Q: What does PET-OMat-S (machine-learned potential) give for W$_2$Ru$_3$Pt$_3$ (P-6m2)?
A: The lowest optical-branch frequency at the BZ center (negative for an imaginary mode) is 78.77 cm-1.